Computed values

compound  case  functional  r(H–Cl) for the bond being formed [angstrom]  Mayer's bond order for the nascent hydrogen-chlorine bond
the transition state of the gas-phase protolysis MoCp2Cl2 + CH3OH → Mo(CH3O)Cp2Cl + HCl  singlet path  ωB97X-D3(BJ)  1.97  0.18